Simulation summary

formula  space group  theory  a [Å]  length of lattice vector c [Å]
WSeTe  P6<sub>3</sub>mc, No. 186  PBE+D3(BJ)  3.388  13.23